Calculated properties

thermal ALD of molybdenum by successive exposures of Mo(110) to bis(ethylcyclopentadienyl)molybdenum dihydride and CH3CH2OH, doses: 10 Pa for 2 s then 100 Pa for 10 s, with 5 s purges / a mean-field microkinetic model on optB88-vdW//rev-vdW-DF2 (worse than guessing on published processes) (remark: this model missed its lab check; the precursor already loosens a ligand as it lands; the model has no sink for the precursor's carbon, so any that stays limits growth; no growth of Mo, with solid MoC favoured; that may be false, as this functional puts deposition too far uphill) / net Mo deposition per ALD cycle at 100 °C: 0.00 atoms/nm² / net Mo deposition per ALD cycle at 200 °C: 0.00 atoms/nm²
the gas-phase reaction HfCl4 + SiH3OSiOSiH3 → Hf(SiCl(OSiH3)2)Cl3, second reactant: a molecular model of a twofold Si, which is a silylene; surface modeled: silica / ωB97M-V//ωB97X-D3(BJ) (remark: not checked against measurements) / enthalpy of the singlet transition state for step 1 of 2 relative to the separated reactants at 298 K: -45.0 kJ mol⁻¹
α-MoTe2, aluminum atom occupying a molybdenum lattice site / HSE (remark: not checked against measurements) / acceptor ionization energy (0/-): 0.42 eV / (0/-) acceptor level below the conduction band: 0.79 eV / (-/2-) double acceptor level above the valence band: 0.87 eV / (-/2-) double acceptor level below the conduction band: 0.34 eV
single-silanol-terminated (101) surface of α-cristobalite SiO2 with a hydroxyl density of 4.9 nm⁻², etch step (*O)3Si(OCH3) + HF(g) + H2O(g) → (*O)2SiF(OCH3) + *OH + H2O(g) (HF breaking the Si-O back bond, with H2O as the proton's relay), computational cell spanning 1.63 nm² in the surface plane / rev-vdW-DF2//r²SCAN+rVV10 (remark: r2SCAN+rVV10 missed its lab check on barriers) / activation energy E_a with respect to the adsorbed reactant state: 1.10 eV / TS energy relative to isolated reactants: -0.23 eV